DFT results

Calculations on Ga incorporated on the Cu sublattice (Ga_Cu) in cuprite dicopper oxide with G0W0@r²SCAN + r²SCAN relaxation energies (remark: spin-orbit coupling matters here, and is left out; not converged with the cell's size; not checked against measurements) yield a (0/+) donor level above the valence band of 0.57 eV. With PBEsol ΔSCF on r²SCAN geometries, we obtain for the complex formed by Si incorporated on the Ga sublattice and an interstitial H atom (Si_Ga–H_i) in beta-gallia (C2/m) (charge 0, on the Ga site with 4 O at 1.84 to 1.87 Å, atom: O with 1 Si at 1.73 Å and 3 Ga at 2.06 to 2.26 Å, 1.7 Å from the defect) (remark: such values missed their lab check) an O 1s XPS chemical shift vs. the equivalent site in the defect-free crystal of 0.01 eV and an O 1s core-level binding energy shift relative to the average over O sites in the perfect crystal of 0.12 eV. Calculations on the reaction O-H* + Mo(NtBu)2(NMe2)2 → O-Mo(NtBu)2(NMe2)* + HNMe2 (Mo(NtBu)2(NMe2)2 = bis(tert-butylimido)bis(dimethylamido)molybdenum) at a full inhibitor layer of trimethoxy(propyl)silane (bound by Si(nPr)(OMe)3 + H* → SiC5H13O2* + CH4O; 2.8 per nm²) on amorphous SiO2 surface bearing 4.1 OH groups per nm² (1.45 nm² supercell, gas pressure 10 Pa) with transition-state theory on HSE06-D3(BJ)//r²SCAN+rVV10 (remark: not checked against measurements; from a constrained structure, not a true saddle; one patch of a glass that a learned potential made; the slab has a lower form; with estimated vibrations) yield a log10[k(250 °C)/s⁻¹] for the adsorbed precursor state reacting of -44.5. With ωB97X-D3(BJ), we obtain for gaseous RuCp(CO)2 (name: dicarbonyl(cyclopentadienyl)ruthenium) a Hirshfeld charge on Ru of 0.25 e, a Cp ligand charge (Hirshfeld) of -0.05 e, a sum of the C and O Hirshfeld charges in each carbonyl ligand of -0.10 e, a Hirshfeld spin population ρ_spin(Ru) of 0.72, a cyclopentadienyl ligand spin population from Hirshfeld analysis of 0.13 and a Hirshfeld spin per CO of 0.08. Calculations on an O atom (bonded to 2 In and 2 Zn at 1.93 to 2.14 Å) in non-crystalline In–Ga–Zn oxide with [In]:[Ga]:[Zn] = 3:1:2 (quenched sample no. 5, free of defects) with HSE06 on r²SCAN geometries (remark: such values missed their lab check; a learned potential made the glass) yield a NQCC C_Q for ¹⁷O of 2.27 MHz. With ωB97M-V//ωB97X-D3(BJ), we obtain for gaseous Al(OH)2 (name: dihydroxoaluminium) an Al 3s weight in the excess-electron MO of the relaxed anion of 52 %, an Al 3p weight in the excess-electron MO of the relaxed anion of 22 %, an O 2p weight in the excess-electron MO of the relaxed anion of 12 %, an added-electron orbital character not attributable to occupied free-atom shells (geometry-optimized anion) of 9 % and a root-mean-square radius of the excess electron's orbital at the optimized anion geometry of 2.0 Å. With harmonic transition-state theory on rev-vdW-DF2, we obtain for the loss of one Cl atom from adsorbed SiHCl3 to the Cu(111) surface, leaving SiHCl2* and Cl* (remark: this method missed its lab check on barriers) a log₁₀ of the forward rate constant k_f (s⁻¹) at 200 °C of 5.2, a log₁₀ of the forward rate constant k_f (s⁻¹) at 300 °C of 6.5, a log₁₀ of the forward rate constant k_f (s⁻¹) at 400 °C of 7.5, a log10 of the site-normalized backward rate constant in s⁻¹ at unit coverages, 300 °C of 1.6 and a log₁₀ of the surface reaction probability per collision from the gas phase at 300 °C of -6.5. With harmonic transition-state theory on r²SCAN+rVV10//rev-vdW-DF2, we obtain for the reaction CH3CHCHC* → CH2CHCHC* + H* on Al/Sc-terminated Al3Sc(111) (remark: the same calculation in rev-vdW-DF2 missed its lab check on barriers) a log₁₀ of the forward rate constant k_f (s⁻¹) at 200 °C of 5.0, a log₁₀ of the forward rate constant k_f (s⁻¹) at 300 °C of 6.2, a log₁₀ of the forward rate constant k_f (s⁻¹) at 400 °C of 7.2 and a log10 of the site-normalized backward rate constant in s⁻¹ at unit coverages, 300 °C of 4.4. With r²SCAN, we obtain for the fcc Rh Σ9[1-10](11 11 -1)/(-1-11) ATGB a shortest Rh–Rh interatomic distance of 2.34 Å. Calculations on the reaction C4H9S* → C4H8 + S* + H* at a full inhibitor layer of butanethiol (bound by BuSH + OH* → C4H9S* + H2O; 5.2 per nm²) on amorphous InGaZnO4 with 6.9 OH per nm² (1.16 nm² cell) with transition-state theory on rev-vdW-DF2//r²SCAN+rVV10 (remark: r2SCAN+rVV10 missed its lab check on layers' densities and losses; one patch of a glass that a learned potential made; other bonds change too; the loss may only thin the layer; the slab has a lower form; with estimated vibrations) yield a log10 of the net turnover frequency in s⁻¹ at 150 °C, neglecting competing reactions of -7.9, a log10 of the net turnover frequency in s⁻¹ at 250 °C, neglecting competing reactions of -3.9, a log10 of the net turnover frequency in s⁻¹ at 350 °C, neglecting competing reactions of -1.2 and a log10 of the net turnover frequency in s⁻¹ at 450 °C, neglecting competing reactions of 0.8. Calculations on the first intermediate (INT1) in the aqueous reaction of H3PO4 with Si(NHSiH3)2(OH)-NHSiH3 (silicon nitride cluster model, Si-N scission) (3 further explicit waters, etchant at 1 mol/L, associative path; at this point: adduct) with B3LYP-D4/C-PCM yield a Si(central)–N(leaving) bond length of 1.755 Å. Calculations on the reaction Al(CH3)3Cl* → Al(CH3)2Cl* + CH3* on Al-terminated θ-CuAl2(001) with r²SCAN+rVV10//rev-vdW-DF2 (remark: the same calculation in rev-vdW-DF2 missed its lab check; the saddle has no imaginary mode on a rigid slab; an earlier saddle may be higher) yield a forward barrier E_a,fwd, referenced to the adsorbed reactant of 0.36 eV.